DFT results

CoFe(11-20) slab in P-6m2, hexagonal, 6.2 Å thick film by PBEsol (remark: doubtful) => DOS within ~0.2 eV of EF 2.539 states/eV per atom
AlGa4InP6 in P3m1, trigonal, Fe atom occupying a Ga lattice site (site 1 of 4), substitution level 1/12 by LDA (remark: doubtful: the moment doesn't fit the electron count, so bands are partly filled on this k-mesh) => computed highest occupied to lowest unoccupied eigenvalue gap 0.000 eV
STeW in R3m, rhombohedral, atomically thin sheet, 4-layer-thick film by PET-MAD-S 1.6+D3(BJ) (machine-learned potential) => cleaving energy 0.5 J/m2
AgGaTe2 in I-42d by r2SCAN => incompressibility 47 GPa [experiment: bulk modulus = 35.7 GPa (chalcopyrite)]
Sn3GeO8 in Cmmm by vdW-DF2 => computed max. energy gap near EF 0.694 eV, computed highest occupied to lowest unoccupied eigenvalue gap 0.694 eV
ordered MoAs0.5P0.5 in Pmc2_1, orthorhombic by PBE => a 3.314 angstrom, b lattice parameter 6.385 angstrom, c lattice constant 5.874 angstrom, volumetric mass density 7.957 g cm⁻³, nearest-neighbor distance averaged over all atoms 2.492 angstrom, shortest interatomic distance 2.466 angstrom
indium monophosphide (InP), Sn atom occupying a P lattice site, substitution level 1/16 by PBEsol => computed max. energy gap near EF 0.242 eV, computed highest occupied to lowest unoccupied eigenvalue gap 0.000 eV [experiment: undoped InP (F-43m): band gap = 1.35 eV (300 K)]
Bi2TaNbO8 in Pm by TPSS (remark: doubtful: it includes the strain energy of another functional's geometry) => mixing enthalpy with respect to Pmn21 BiTaO4 and Pmn21 BiNbO4 -0.361 meV/atom
zirconium boride (ZrB2), (11-20)-cut slab, ~9 Å thick, outermost Zr replaced by Ti by PBE => DOS within ~0.2 eV of EF 0.470 states/eV per atom
manganese aluminum germanide (MnAlGe), (001)-cut slab, ~12 Å thick, outermost Al replaced by Ga by PBEsol => DOS within ~0.2 eV of EF 0.510 states/eV per atom, spin polarisation of the electronic states near the Fermi level -12.13 %, maximum site-projected spin moment 2.072 Bohr magnetons
Ga4Mo3Ti3 in Amm2, orthorhombic by PBEsol => a 3.379 angstrom, b lattice parameter 9.518 angstrom, c lattice constant 9.502 angstrom
cotunnite-type barium dihydride(1 0 0) slab, 9.9 Å thick film by MACE-MPA-0 (machine-learned potential) => surface energy 0.4 J/m2
ordered Sc0.75Al0.25N in R-3m, rhombohedral, Ti atom occupying a Sc lattice site (site 1 of 2), substitution level 1/12 by PBEsol => substitutional energy 0.1 eV
Ge2MoSi2W in P4mm, tetragonal, Cr atom occupying a W lattice site, substitution level 1/4 by PBEsol => DOS within ~0.4 eV of EF 0.206 states/eV per atom
stannic sulfide (SnS2) in Fd-3m, cubic by PET-OMAD-S (machine-learned potential) => atomic volume 23 Å3/atom
AsCd2PTe6 in Cm, monoclinic by PBE+D3(BJ) => atomic volume 30 Å3/atom